r2SCAN predicts that LiGd4H3Cl8 in Pm, No. 6 has a density of 4.60 g/cm³, an energy above competing phases of 41 meV/atom and a cohesive energy of 4.17 eV/atom. r²SCAN+rVV10 gives InTe2 in P21/c, No. 14 a density of 5.86 g/cm³, an energy above competing phases of 27 meV/atom and a cohesive energy of 2.88 eV/atom. r2SCAN predicts that ordered Co2Ge0.5Si0.5 in Pbam, No. 55 has a density of 8.46 g/cm³, an energy above competing phases of 53 meV/atom, a cohesive energy of 4.72 eV/atom and a states at Fermi level of 0.52 per eV per atom. r²SCAN+rVV10 gives ordered In0.5Ga0.5Sb2 in Cm, No. 8 a density of 5.98 g/cm³ and an energy above competing phases of 24 meV/atom. r²SCAN+U gives Na2Ti3F8 in C2/m, No. 12 a density of 3.04 g/cm³ and an energy above competing phases of 96 meV/atom. r²SCAN+rVV10 gives Ag3GaI4 in P2, No. 3 a density of 5.80 g/cm³, an energy above competing phases of 50 meV/atom, a cohesive energy of 2.60 eV/atom and a states at Fermi level of 0.11 per eV per atom. r2SCAN predicts that tetragonal molybdenum monoboride has a density of 8.61 g/cm³, an energy above competing phases of -107 meV/atom, a cohesive energy of 6.44 eV/atom and a states at Fermi level of 0.31 per eV per atom. In the lab, it shows a density of 8.77 g/cm³ (α, tetragonal). r²SCAN+rVV10 gives MoNi3As3 in C2/m a density of 8.48 g/cm³, an energy above competing phases of 59 meV/atom, a cohesive energy of 4.54 eV/atom and a states at Fermi level of 0.50 per eV per atom. r²SCAN+U predicts that AlCr4SiS8 in Pmc21, No. 26 has a density of 3.21 g/cm³, an energy above competing phases of 37 meV/atom and a states at Fermi level of 0.26 per eV per atom. r2SCAN gives Cu2PtSi in P21/m, No. 11 a density of 11.06 g/cm³, an energy above competing phases of 90 meV/atom, a cohesive energy of 4.79 eV/atom and a states at Fermi level of 0.35 per eV per atom. r2SCAN gives Mn4BeAlB4 in Pmma, No. 51 a density of 5.51 g/cm³, an energy above competing phases of 41 meV/atom, a cohesive energy of 4.87 eV/atom and a states at Fermi level of 0.39 per eV per atom. r²SCAN+rVV10 gives PdIn2GeTe5 in P63/mmc, No. 194 a density of 5.83 g/cm³, an energy above competing phases of 272 meV/atom, a cohesive energy of 3.01 eV/atom and a states at Fermi level of 0.37 per eV per atom.